Relaxed structures from a DFT study of interstitial Ta in Ge4SeS3 (P-1)

They can include metastable forms and reference structures, such as a clean host or a free molecule. Learned potentials proposed many of the starting structures, and made any amorphous part.

A periodic cell (Ge32S24Se8Ta, charge +3, atomic moments summing to 1.3 μB), relaxed in r2SCAN+rVV10 with forces of up to 0.14 eV/Å left:
65
Lattice="2.3529 -11.3034 -0.0003 -11.5463 -0.0593 -0.0006 -3.515 2.8268 -10.6645" pbc="T T T"
Ge -1.491 -7.571 -10.345
Ge -10.187 -4.139 -10.344
Ge -6.795 -7.472 -9.399
Ge -7.877 -1.776 -9.398
Ge -11.408 0.954 -9.353
Ta -10.916 -6.441 -9.289
Ge -4.612 -4.573 -9.301
S -10.295 -2.112 -9.276
Ge -2.308 -1.674 -9.349
Ge -5.622 0.921 -9.343
S -3.468 -7.956 -9.243
S -12.9 -4.904 -9.158
S -6.977 -5.046 -9.108
S -7.994 0.593 -9.08
S -13.834 0.667 -9.123
S -4.674 -2.148 -9.03
S -9.066 -7.998 -8.829
Se -0.547 -7.63 -7.158
S -9.924 -5.154 -7.228
S -4.107 -4.998 -6.99
S -10.839 0.483 -7.011
S -5.117 0.681 -6.983
Se -6.227 -7.868 -6.932
Se -7.548 -2.217 -6.907
Se -1.76 -2.023 -6.92
Ge -3.723 -7.397 -6.774
Ge -7.547 -4.791 -6.788
Ge -1.739 -4.551 -6.769
Ge -10.737 -1.937 -6.807
Ge -2.722 1.131 -6.778
Ge -5.013 -1.744 -6.654
Ge -8.478 0.908 -6.718
Ge -9.933 -7.196 -6.003
Ge -4.051 -9.565 -4.09
Ge -8.781 -1.229 -4.1
Ge -1.928 -6.733 -3.986
Ge -11.102 -3.888 -3.969
Ge -5.35 -3.835 -4.006
Ge -3.129 -1.054 -3.986
Ge -9.835 -9.544 -3.815
Ge -7.666 -6.851 -3.814
S -1.71 -9.132 -3.675
Se -5.18 -6.412 -3.726
S -8.702 -3.616 -3.665
S -2.967 -3.466 -3.702
Se -6.306 -0.773 -3.741
Se -12.12 -0.736 -3.722
Se -10.997 -6.377 -3.606
S -7.48 -9.22 -3.363
S -4.509 -9.245 -1.624
S -2.383 -6.283 -1.564
S -5.774 -3.554 -1.628
S -9.185 -0.795 -1.627
S -3.473 -0.672 -1.61
S -0.077 -3.44 -1.54
S 1.073 -9.14 -1.443
Ge -4.634 -6.866 -1.369
S -8.098 -6.281 -1.422
Ge -11.524 -1.175 -1.367
Ge -1.378 -9.585 -1.277
Ge -8.174 -3.779 -1.281
Ge -2.543 -3.802 -1.326
Ge -6.753 -9.79 -1.175
Ge -5.812 -1.153 -1.213
Ge 1.159 -6.756 -0.507

A periodic cell (Ge32S24Se8Ta, charge +1), relaxed in r2SCAN+rVV10 with forces of up to 0.21 eV/Å left:
65
Lattice="2.3529 -11.3034 -0.0003 -11.5463 -0.0593 -0.0006 -3.515 2.8268 -10.6645" pbc="T T T"
Ta -9.291 -3.079 -10.5
Ge -7.281 -7.132 -9.681
Ge -4.91 -4.291 -9.631
Ge -1.135 -7.487 -9.428
S -7.492 -4.559 -9.303
Ge -13.453 -1.896 -9.341
Ge -11.252 0.752 -9.302
Ge -5.546 1.123 -9.348
S -3.496 -7.796 -9.173
S -9.601 -7.296 -9.169
Ge -7.662 -1.64 -9.156
S -12.689 -5.15 -9.07
Ge -10.348 -4.95 -9.122
S -5.185 -1.974 -9.13
S -10.932 -1.728 -9.095
S -13.659 0.506 -9.097
S -7.908 0.679 -9.075
Se -6.519 -7.666 -7.169
S -4.188 -4.892 -7.239
S -5.048 0.659 -6.958
Se -0.635 -7.845 -6.911
Ge -4.023 -7.265 -6.883
S -10.905 0.735 -6.892
S -9.936 -4.925 -6.814
Ge -7.522 -4.557 -6.794
Se -1.912 -2.142 -6.824
Ge -9.711 -7.364 -6.673
Ge -1.862 -4.68 -6.691
Se -7.691 -2.008 -6.724
Ge -5.08 -1.747 -6.68
Ge -2.649 0.944 -6.713
Ge -8.554 1.186 -6.673
Ge -10.902 -1.692 -6.556
Ge -3.881 -9.74 -4.126
Ge -1.642 -6.896 -4.097
Ge -9.872 -9.537 -3.955
Se -5.019 -6.478 -3.995
Ge -7.574 -6.746 -3.936
Ge -11.088 -3.933 -3.899
Ge -5.269 -3.944 -3.921
Ge -8.786 -1.076 -3.852
Ge -3.039 -1.112 -3.914
S -1.545 -9.298 -3.69
S -7.478 -9.129 -3.72
S -2.908 -3.549 -3.686
Se -12.051 -0.78 -3.748
Se -10.73 -6.458 -3.642
S -8.707 -3.498 -3.645
Se -6.235 -0.906 -3.598
S -4.469 -9.296 -1.751
Ge -4.456 -6.959 -1.674
S -2.161 -6.415 -1.714
S 1.277 -9.212 -1.556
S 0.023 -3.556 -1.55
S -9.178 -0.668 -1.515
S -3.335 -0.74 -1.528
Ge -6.915 -9.531 -1.373
S -7.796 -6.291 -1.443
Ge -2.394 -3.965 -1.36
S -5.713 -3.798 -1.435
Ge -1.126 -9.615 -1.293
Ge -8.192 -3.876 -1.337
Ge -11.549 -1.176 -1.219
Ge -10.319 -6.877 -1.058
Ge -5.681 -1.228 -1.02

A periodic cell (Ge32S24Se8Ta, charge -1), relaxed in r2SCAN+rVV10:
65
Lattice="2.3529 -11.3034 -0.0003 -11.5463 -0.0593 -0.0006 -3.515 2.8268 -10.6645" pbc="T T T"
Ge -1.138 -8.392 -9.472
Ge -9.388 -4.347 -9.461
Ge -13.678 -2.005 -9.375
Ge -8.211 -1.926 -9.427
Ge -5.554 1.238 -9.374
Ge -6.492 -7.659 -9.317
Ge -4.359 -4.717 -9.321
Ge -11.231 0.702 -9.273
S -10.635 -1.929 -9.159
S -3.792 -7.715 -9.119
Ta -11.007 -6.396 -9.121
S -6.798 -5.21 -9.114
S -12.927 -4.872 -9.107
S -4.571 -2.259 -9.147
S -13.681 0.535 -9.101
S -8.208 0.715 -9.096
S -9.133 -7.969 -9.021
S -9.878 -5.16 -7.182
S -5.073 0.641 -7.062
Se -0.581 -7.671 -7.011
Se -7.549 -2.262 -6.978
S -4.127 -4.982 -6.935
Se -1.839 -2.066 -6.865
S -10.928 0.593 -6.873
Se -6.406 -7.86 -6.787
Ge -3.865 -7.408 -6.766
Ge -7.273 -4.812 -6.817
Ge -1.657 -4.687 -6.793
Ge -10.827 -1.839 -6.782
Ge -5.017 -1.784 -6.833
Ge -8.509 0.887 -6.781
Ge -2.673 0.912 -6.787
Ge -9.51 -7.582 -6.716
Ge -4.171 -9.525 -4.033
Ge -2.008 -6.658 -3.955
Ge -11.142 -3.799 -3.981
Ge -5.353 -3.798 -4.013
Ge -8.808 -1.075 -4.04
Ge -3.122 -1.028 -3.99
Ge -9.926 -9.453 -3.893
Ge -7.766 -6.719 -3.882
Se -5.242 -6.353 -3.819
Se -11.034 -6.324 -3.752
Se -12.127 -0.689 -3.794
Se -6.305 -0.729 -3.753
S -1.825 -9.068 -3.684
S -8.752 -3.474 -3.682
S -2.986 -3.426 -3.683
S -7.59 -9.084 -3.366
S -4.637 -9.18 -1.622
S 1.064 -9.074 -1.576
S -2.372 -6.258 -1.58
S -8.14 -6.249 -1.561
S -5.806 -3.52 -1.633
S -0.064 -3.418 -1.6
S -9.201 -0.661 -1.618
S -3.456 -0.615 -1.614
Ge -4.734 -6.743 -1.373
Ge -11.585 -1.078 -1.374
Ge -1.302 -9.495 -1.318
Ge 1.025 -6.647 -1.26
Ge -8.21 -3.828 -1.315
Ge -2.497 -3.793 -1.273
Ge -5.827 -1.1 -1.201
Ge -6.911 -9.637 -1.122

A periodic cell (Ge32S24Se8Ta, charge -1, atomic moments summing to 1.2 μB), relaxed in r2SCAN+rVV10 with forces of up to 0.10 eV/Å left:
65
Lattice="2.3529 -11.3034 -0.0003 -11.5463 -0.0593 -0.0006 -3.515 2.8268 -10.6645" pbc="T T T"
Ge -1.086 -8.439 -9.569
Ge -9.275 -4.366 -9.536
Ge -8.259 -1.89 -9.434
Ge -2.223 -1.85 -9.392
Ge -5.59 1.289 -9.388
Ge -6.491 -7.712 -9.307
Ge -4.42 -4.639 -9.337
Ge -11.192 0.734 -9.261
Ta -10.94 -6.444 -9.22
S -10.656 -1.909 -9.157
S -3.807 -7.686 -9.127
S -6.833 -5.214 -9.081
S -12.858 -4.9 -9.123
S -4.64 -2.195 -9.132
S -13.681 0.579 -9.051
S -8.235 0.759 -9.072
S -9.072 -8 -8.896
S -9.806 -5.195 -7.159
S -5.119 0.693 -7.065
Se -0.526 -7.714 -7.028
S -4.087 -4.958 -6.964
Se -7.596 -2.227 -6.983
Se -1.855 -2.067 -6.889
S -10.931 0.592 -6.858
Se -6.369 -7.836 -6.761
Ge -3.843 -7.38 -6.779
Ge -7.364 -4.787 -6.776
Ge -1.661 -4.636 -6.821
Ge -10.844 -1.839 -6.792
Ge -5.071 -1.729 -6.806
Ge -8.514 0.904 -6.742
Ge -2.728 0.983 -6.727
Ge -9.494 -7.587 -6.603
Ge -4.151 -9.533 -4.083
Ge -8.82 -1.107 -4.083
Ge -1.971 -6.668 -3.965
Ge -11.133 -3.844 -3.983
Ge -5.351 -3.811 -3.999
Ge -3.131 -1.046 -3.997
Ge -9.959 -9.443 -3.882
Ge -7.781 -6.721 -3.868
Se -5.234 -6.365 -3.801
Se -12.146 -0.692 -3.803
Se -6.314 -0.743 -3.792
S -1.803 -9.079 -3.7
Se -11.008 -6.352 -3.685
S -8.75 -3.5 -3.68
S -2.989 -3.439 -3.67
S -7.613 -9.089 -3.416
S -4.63 -9.224 -1.681
S -9.197 -0.672 -1.673
S -2.372 -6.273 -1.578
S -5.806 -3.521 -1.628
S -0.066 -3.432 -1.596
S -3.477 -0.61 -1.626
S 1.081 -9.114 -1.542
S -8.109 -6.267 -1.526
Ge -4.704 -6.817 -1.403
Ge -11.56 -1.103 -1.415
Ge -1.303 -9.491 -1.321
Ge -8.209 -3.849 -1.302
Ge -2.509 -3.803 -1.261
Ge 1.075 -6.702 -1.151
Ge -5.849 -1.089 -1.247
Ge -6.919 -9.654 -1.137

A periodic cell (Ge32S24Se8Ta, charge +5), relaxed in r2SCAN+rVV10 with forces of up to 0.16 eV/Å left:
65
Lattice="2.3529 -11.3034 -0.0003 -11.5463 -0.0593 -0.0006 -3.515 2.8268 -10.6645" pbc="T T T"
Ge -1.46 -7.688 -10.313
Ge -10.088 -4.076 -10.322
Ge -6.761 -7.394 -9.451
Ge -7.836 -1.746 -9.365
Ge -2.319 -1.702 -9.384
Ge -11.436 0.864 -9.376
Ge -4.574 -4.55 -9.328
Ge -5.607 0.891 -9.306
S -3.45 -7.985 -9.226
S -12.83 -4.983 -9.165
S -10.259 -2.08 -9.246
S -9.125 -7.984 -9.057
Ta -10.885 -6.408 -9.117
S -6.947 -4.995 -9.103
S -13.84 0.643 -9.107
S -7.979 0.614 -9.063
S -4.663 -2.149 -9.029
S -9.89 -5.194 -7.18
Se -0.517 -7.618 -7.086
Se -6.281 -7.846 -6.977
S -4.078 -5 -7.005
S -10.857 0.529 -7.025
Se -7.523 -2.211 -6.879
Se -1.743 -2.044 -6.945
S -5.09 0.669 -6.947
Ge -3.762 -7.399 -6.77
Ge -7.468 -4.766 -6.767
Ge -10.74 -1.895 -6.776
Ge -1.74 -4.546 -6.677
Ge -8.488 0.937 -6.719
Ge -2.703 1.091 -6.746
Ge -4.986 -1.756 -6.634
Ge -9.961 -7.178 -5.808
Ge -4.036 -9.587 -4.093
Ge -8.739 -1.209 -4.117
Ge -5.331 -3.826 -4.017
Ge -3.116 -1.05 -4.004
Ge -1.958 -6.734 -3.932
Ge -11.09 -3.844 -3.924
Ge -9.823 -9.537 -3.806
Ge -7.647 -6.821 -3.805
Se -5.163 -6.415 -3.733
S -2.946 -3.465 -3.72
Se -6.275 -0.779 -3.726
Se -12.1 -0.727 -3.734
S -1.705 -9.122 -3.633
S -8.69 -3.6 -3.645
Se -11.007 -6.353 -3.513
S -7.474 -9.19 -3.384
S -4.53 -9.224 -1.585
S -5.739 -3.56 -1.632
S -9.177 -0.751 -1.6
S -3.435 -0.691 -1.619
S -2.401 -6.272 -1.526
S -0.065 -3.418 -1.514
S 1.125 -9.189 -1.428
Ge -4.631 -6.862 -1.387
S -8.048 -6.299 -1.411
Ge -11.493 -1.17 -1.397
Ge -1.335 -9.622 -1.263
Ge -8.135 -3.781 -1.287
Ge -2.564 -3.768 -1.333
Ge -6.778 -9.746 -1.197
Ge -5.775 -1.162 -1.212
Ge 1.193 -6.792 -0.655

A periodic cell (Ge32S24Se8Ta, atomic moments summing to 0.6 μB), relaxed in r2SCAN+rVV10 with forces of up to 0.12 eV/Å left:
65
Lattice="2.3529 -11.3034 -0.0003 -11.5463 -0.0593 -0.0006 -3.515 2.8268 -10.6645" pbc="T T T"
Ge -1.088 -8.503 -9.544
Ge -9.246 -4.361 -9.5
Ge -4.459 -4.608 -9.355
Ge -8.261 -1.86 -9.43
Ge -2.286 -1.809 -9.434
Ge -5.629 1.279 -9.378
Ge -6.453 -7.728 -9.313
Ge -11.172 0.695 -9.261
Ta -10.958 -6.426 -9.155
S -10.658 -1.913 -9.158
S -3.827 -7.686 -9.13
S -6.842 -5.227 -9.083
S -12.815 -4.951 -9.13
S -4.682 -2.17 -9.139
S -8.245 0.75 -9.069
S -9.098 -8.007 -9.005
S -13.693 0.61 -9.032
S -9.813 -5.208 -7.157
S -5.141 0.694 -7.051
Se -0.533 -7.699 -6.994
S -4.1 -4.954 -6.983
Se -7.604 -2.223 -6.973
Se -1.866 -2.073 -6.931
S -10.942 0.589 -6.855
Se -6.398 -7.838 -6.762
Ge -3.86 -7.378 -6.779
Ge -7.345 -4.769 -6.767
Ge -1.689 -4.634 -6.794
Ge -10.858 -1.845 -6.789
Ge -5.082 -1.727 -6.794
Ge -9.486 -7.629 -6.685
Ge -8.525 0.904 -6.727
Ge -2.76 0.979 -6.695
Ge -4.156 -9.531 -4.061
Ge -8.798 -1.106 -4.078
Ge -1.98 -6.663 -3.957
Ge -11.13 -3.83 -3.977
Ge -5.346 -3.808 -4.002
Ge -3.119 -1.044 -3.991
Ge -9.913 -9.459 -3.879
Ge -7.762 -6.731 -3.86
Se -5.23 -6.363 -3.801
Se -12.128 -0.699 -3.785
Se -6.296 -0.74 -3.787
S -1.807 -9.072 -3.697
Se -11.013 -6.344 -3.718
S -8.74 -3.505 -3.69
S -2.976 -3.44 -3.679
S -7.575 -9.1 -3.358
S -4.608 -9.212 -1.647
S 1.086 -9.11 -1.566
S -2.369 -6.265 -1.573
S -5.8 -3.521 -1.632
S -0.052 -3.43 -1.588
S -9.168 -0.682 -1.649
S -3.463 -0.611 -1.626
S -8.123 -6.267 -1.54
Ge -4.705 -6.789 -1.396
Ge -11.53 -1.107 -1.404
Ge -1.292 -9.494 -1.333
Ge -8.206 -3.845 -1.323
Ge -2.502 -3.797 -1.273
Ge -5.838 -1.092 -1.255
Ge 1.052 -6.679 -1.221
Ge -6.879 -9.659 -1.13

A periodic cell (Ge32S24Se8Ta, atomic moments summing to 1.9 μB), relaxed in r2SCAN+rVV10 with forces of up to 0.12 eV/Å left:
65
Lattice="2.3529 -11.3034 -0.0003 -11.5463 -0.0593 -0.0006 -3.515 2.8268 -10.6645" pbc="T T T"
Ge -10.203 -4.233 -10.347
Ge -1.144 -8.476 -9.795
Ge -8.043 -1.603 -9.462
Ge -2.299 -1.748 -9.41
Ge -5.646 1.376 -9.434
Ge -6.581 -7.571 -9.287
Ta -11.025 -6.514 -9.29
Ge -4.539 -4.6 -9.306
Ge -11.369 0.925 -9.268
S -12.96 -4.958 -9.193
S -10.398 -2.191 -9.223
S -3.948 -7.632 -9.074
S -6.899 -5.105 -9.141
S -4.667 -2.12 -9.113
S -13.811 0.667 -9.019
S -8.301 0.71 -9.048
S -9.137 -8.027 -8.795
S -9.882 -5.235 -7.261
S -5.204 0.778 -7.081
Se -0.636 -7.641 -7.031
Se -7.582 -2.193 -6.995
S -4.159 -4.908 -6.948
Ge -7.514 -4.784 -6.856
Se -1.819 -2.059 -6.94
S -10.974 0.448 -6.919
Ge -1.751 -4.611 -6.846
Ge -10.825 -1.972 -6.779
Ge -5.075 -1.649 -6.778
Se -6.463 -7.85 -6.726
Ge -3.94 -7.356 -6.719
Ge -8.606 0.892 -6.691
Ge -2.861 1.116 -6.658
Ge -9.736 -7.441 -6.37
Ge -8.689 -1.221 -4.174
Ge -4.11 -9.473 -4.026
Ge -1.824 -6.636 -3.973
Ge -10.992 -3.955 -4.033
Ge -5.309 -3.833 -3.969
Ge -3.09 -1.055 -3.981
Ge -9.901 -9.476 -3.803
Ge -7.63 -6.824 -3.831
Se -12.09 -0.723 -3.774
Se -6.236 -0.715 -3.798
S -1.755 -9.064 -3.699
Se -10.864 -6.41 -3.656
S -8.609 -3.61 -3.692
S -2.934 -3.44 -3.68
Se -5.143 -6.371 -3.641
S -7.524 -9.198 -3.341
S -9.039 -0.803 -1.729
S -4.552 -9.199 -1.595
S -2.083 -6.24 -1.596
S -5.758 -3.493 -1.589
S 0.065 -3.46 -1.623
S -3.446 -0.61 -1.612
S 1.101 -9.211 -1.472
S -8.119 -6.291 -1.467
Ge -11.369 -1.195 -1.474
Ge -1.29 -9.501 -1.323
Ge -8.158 -3.786 -1.277
Ge -2.363 -3.844 -1.299
Ge -4.526 -6.784 -1.204
Ge -5.805 -1.062 -1.248
Ge -6.818 -9.81 -1.139
Ge 1.082 -6.861 -0.808

A periodic cell (Ge32S24Se8Ta, charge +2, atomic moments summing to 0.6 μB), relaxed in r2SCAN+rVV10 with forces of up to 0.14 eV/Å left:
65
Lattice="2.3529 -11.3034 -0.0003 -11.5463 -0.0593 -0.0006 -3.515 2.8268 -10.6645" pbc="T T T"
Ge -1.492 -7.517 -10.314
Ge -10.241 -4.215 -10.316
Ge -6.81 -7.475 -9.439
Ge -7.922 -1.799 -9.418
Ge -5.636 0.933 -9.361
Ge -11.416 0.951 -9.357
Ta -10.919 -6.456 -9.288
Ge -4.636 -4.594 -9.299
S -10.329 -2.157 -9.257
Ge -2.324 -1.689 -9.332
S -3.48 -7.942 -9.236
S -7.013 -5.054 -9.122
S -12.967 -4.899 -9.139
S -8.009 0.581 -9.095
S -13.838 0.658 -9.128
S -4.694 -2.155 -9.031
S -9.071 -7.993 -8.855
Se -0.546 -7.635 -7.161
S -9.953 -5.156 -7.233
Se -6.256 -7.883 -6.96
S -4.158 -4.995 -6.976
S -10.848 0.474 -7.018
S -5.122 0.684 -7
Se -7.561 -2.226 -6.92
Se -1.782 -2.037 -6.905
Ge -3.768 -7.399 -6.758
Ge -7.569 -4.802 -6.803
Ge -1.782 -4.58 -6.776
Ge -10.754 -1.951 -6.8
Ge -2.725 1.128 -6.783
Ge -5.029 -1.744 -6.659
Ge -8.486 0.896 -6.729
Ge -9.926 -7.201 -5.993
Ge -4.041 -9.536 -4.075
Ge -8.785 -1.219 -4.081
Ge -1.892 -6.712 -3.993
Ge -11.08 -3.883 -3.981
Ge -5.339 -3.859 -4.001
Ge -3.127 -1.048 -3.977
Ge -9.809 -9.527 -3.799
Ge -7.637 -6.841 -3.808
Se -6.307 -0.76 -3.755
S -1.689 -9.124 -3.693
Se -10.949 -6.377 -3.653
Se -5.152 -6.417 -3.737
S -8.686 -3.606 -3.66
S -2.959 -3.46 -3.689
Se -12.116 -0.723 -3.716
S -7.45 -9.21 -3.358
S -4.477 -9.239 -1.636
S -2.239 -6.283 -1.605
S -5.774 -3.551 -1.621
S -0.042 -3.433 -1.556
S -9.168 -0.781 -1.618
S -3.48 -0.657 -1.609
S 1.082 -9.128 -1.443
S -8.098 -6.297 -1.408
Ge -1.377 -9.559 -1.291
Ge -4.583 -6.812 -1.309
Ge -8.162 -3.796 -1.266
Ge -2.474 -3.845 -1.328
Ge -11.512 -1.152 -1.348
Ge -6.726 -9.762 -1.151
Ge -5.818 -1.142 -1.229
Ge 1.151 -6.737 -0.473

A periodic cell (Ge32S24Se8Ta, charge +2, atomic moments summing to 1.9 μB), relaxed in r2SCAN+rVV10 with forces of up to 0.14 eV/Å left:
65
Lattice="2.3529 -11.3034 -0.0003 -11.5463 -0.0593 -0.0006 -3.515 2.8268 -10.6645" pbc="T T T"
Ge -1.499 -7.575 -10.307
Ge -10.135 -4.178 -10.279
Ge -6.812 -7.458 -9.442
Ge -7.929 -1.775 -9.407
Ge -11.425 0.94 -9.36
Ge -5.646 0.925 -9.353
Ge -4.612 -4.587 -9.318
Ge -2.296 -1.677 -9.341
S -3.48 -7.954 -9.217
Ta -10.957 -6.464 -9.243
S -10.335 -2.126 -9.216
S -6.993 -5.035 -9.115
S -12.913 -4.893 -9.147
S -8.019 0.6 -9.086
S -13.849 0.674 -9.119
S -4.67 -2.159 -9.043
S -9.078 -8.009 -8.881
S -9.939 -5.18 -7.195
Se -0.552 -7.63 -7.097
Se -6.266 -7.861 -6.969
S -4.127 -4.989 -6.995
S -10.857 0.499 -7.004
S -5.13 0.677 -6.993
Se -7.559 -2.217 -6.917
Se -1.781 -2.017 -6.899
Ge -7.564 -4.794 -6.79
Ge -1.758 -4.549 -6.77
Ge -10.753 -1.919 -6.778
Ge -2.739 1.127 -6.769
Ge -3.773 -7.389 -6.739
Ge -5.027 -1.749 -6.665
Ge -8.496 0.922 -6.719
Ge -9.924 -7.215 -5.943
Ge -4.066 -9.543 -4.056
Ge -8.799 -1.214 -4.074
Ge -1.89 -6.721 -3.991
Ge -11.08 -3.896 -4
Ge -5.331 -3.861 -4.011
Ge -3.129 -1.067 -3.981
Ge -9.855 -9.537 -3.836
Ge -7.656 -6.831 -3.825
Se -5.162 -6.421 -3.77
S -1.712 -9.132 -3.689
S -8.686 -3.601 -3.674
S -2.949 -3.476 -3.692
Se -6.323 -0.757 -3.742
Se -12.13 -0.734 -3.739
Se -10.948 -6.389 -3.63
S -7.496 -9.207 -3.407
S -4.521 -9.198 -1.622
S -2.19 -6.305 -1.602
S -5.773 -3.561 -1.629
S -0.017 -3.462 -1.58
S -9.206 -0.778 -1.618
S -3.471 -0.681 -1.606
S 1.085 -9.133 -1.445
S -8.072 -6.309 -1.424
Ge -11.55 -1.182 -1.363
Ge -1.37 -9.581 -1.296
Ge -4.566 -6.765 -1.339
Ge -2.443 -3.873 -1.331
Ge -8.165 -3.814 -1.287
Ge -6.776 -9.757 -1.19
Ge -5.817 -1.154 -1.229
Ge 1.178 -6.745 -0.534

A periodic cell (Ge32S24Se8Ta, charge +4, atomic moments summing to 0.6 μB), relaxed in r2SCAN+rVV10 with forces of up to 0.20 eV/Å left:
65
Lattice="2.3529 -11.3034 -0.0003 -11.5463 -0.0593 -0.0006 -3.515 2.8268 -10.6645" pbc="T T T"
Ge -1.464 -7.626 -10.292
Ge -10.097 -4.118 -10.297
Ge -6.762 -7.434 -9.487
Ge -7.841 -1.757 -9.374
Ge -2.315 -1.696 -9.366
Ge -4.602 -4.568 -9.316
Ge -11.428 0.893 -9.336
Ge -5.611 0.906 -9.315
S -3.455 -7.97 -9.224
Ta -10.858 -6.422 -9.158
S -12.91 -4.991 -9.179
S -10.257 -2.103 -9.244
S -9.088 -7.996 -9.052
S -6.978 -5.024 -9.113
S -13.836 0.646 -9.099
S -7.985 0.604 -9.064
S -4.664 -2.151 -9.024
S -9.924 -5.178 -7.19
Se -0.516 -7.642 -7.099
Se -6.294 -7.862 -6.99
S -4.121 -5 -6.994
S -10.853 0.503 -6.996
S -5.096 0.676 -6.957
Se -7.521 -2.219 -6.888
Se -1.738 -2.074 -6.942
Ge -3.786 -7.402 -6.771
Ge -7.502 -4.784 -6.783
Ge -1.753 -4.599 -6.754
Ge -10.735 -1.925 -6.774
Ge -8.486 0.927 -6.712
Ge -2.702 1.097 -6.74
Ge -4.989 -1.75 -6.639
Ge -9.97 -7.176 -5.836
Ge -4.029 -9.571 -4.096
Ge -8.745 -1.207 -4.096
Ge -1.946 -6.723 -3.956
Ge -5.33 -3.821 -4.006
Ge -3.11 -1.041 -3.998
Ge -11.084 -3.847 -3.932
Ge -9.809 -9.532 -3.802
Ge -7.652 -6.815 -3.795
S -1.698 -9.117 -3.661
Se -5.166 -6.405 -3.731
S -2.946 -3.455 -3.711
Se -6.276 -0.769 -3.727
Se -12.096 -0.723 -3.73
S -8.685 -3.596 -3.636
Se -11 -6.352 -3.545
S -7.456 -9.187 -3.381
S -4.497 -9.223 -1.607
S -5.738 -3.55 -1.621
S -9.176 -0.751 -1.602
S -3.436 -0.673 -1.615
S -2.374 -6.264 -1.544
S -0.064 -3.415 -1.521
S 1.138 -9.166 -1.433
Ge -4.614 -6.851 -1.376
S -8.044 -6.299 -1.393
Ge -11.506 -1.156 -1.375
Ge -1.324 -9.591 -1.272
Ge -8.132 -3.781 -1.263
Ge -2.547 -3.77 -1.33
Ge -6.74 -9.744 -1.193
Ge -5.772 -1.147 -1.208
Ge 1.214 -6.765 -0.57

A periodic cell (Ge32S24Se8Ta, charge -2, atomic moments summing to 0.6 μB), relaxed in r2SCAN+rVV10:
65
Lattice="2.3529 -11.3034 -0.0003 -11.5463 -0.0593 -0.0006 -3.515 2.8268 -10.6645" pbc="T T T"
Ta -8.756 -5.913 -10.565
Ge -6.758 -7.547 -9.965
Ge -12.454 -7.526 -9.379
Ge -4.805 -4.547 -9.399
Ge -7.887 -2.094 -9.364
Ge -2.34 -1.713 -9.427
Ge -5.638 1.071 -9.423
Ge -11.575 1.336 -9.419
S -8.036 0.566 -9.163
S -3.387 -7.846 -9.115
S -9.769 -7.602 -9.054
Ge -10.427 -4.568 -9.07
S -13.887 0.633 -9.062
S -12.701 -5.058 -8.987
S -7.316 -4.624 -9.039
S -10.386 -2.246 -9.022
S -4.693 -2.155 -9.032
Se -6.506 -7.719 -7.401
S -4.082 -5.025 -7.063
S -10.967 0.686 -7.1
S -5.225 0.658 -6.994
Se -1.825 -2.083 -6.934
Ge -8.623 1.128 -6.852
Se -0.725 -7.724 -6.844
Ge -3.983 -7.444 -6.843
S -9.897 -4.975 -6.765
Se -7.624 -2.069 -6.831
Ge -10.875 -1.702 -6.653
Ge -9.724 -7.388 -6.641
Ge -7.506 -4.642 -6.593
Ge -1.749 -4.616 -6.623
Ge -2.885 1.064 -6.578
Ge -5.135 -1.705 -6.495
Ge -3.861 -9.669 -4.189
Ge -9.794 -9.554 -3.996
Ge -1.865 -6.861 -4.045
Ge -7.703 -6.746 -4.029
Se -5.177 -6.515 -3.959
S -7.375 -9.168 -3.884
S -1.535 -9.223 -3.918
Ge -5.286 -3.934 -3.947
Ge -8.733 -1.092 -3.922
Ge -11.023 -3.935 -3.845
Ge -3.184 -1.008 -3.787
Se -6.224 -0.874 -3.758
Se -12.128 -0.775 -3.794
S -2.931 -3.445 -3.697
Se -10.934 -6.483 -3.592
S -8.646 -3.494 -3.542
S -3.789 -9.399 -1.737
S -2.477 -6.236 -1.652
S -9.673 -9.322 -1.554
S -8.078 -6.345 -1.574
S -9.322 -0.549 -1.577
Ge -7.237 -9.448 -1.511
Ge -4.846 -6.55 -1.455
S -5.541 -4.18 -1.518
S -0.021 -3.497 -1.539
S -3.341 -0.673 -1.433
Ge -2.446 -3.858 -1.342
Ge -0.137 -1.048 -1.278
Ge -7.969 -3.997 -1.196
Ge -10.354 -7.001 -1.117
Ge -1.458 -9.553 -0.961
Ge -5.602 -1.326 -0.484
